{"formula": "Al10RuTi5", "sg": "P4mm", "xc": "PBEsol", "volume [Å³ per atom]": 15.3}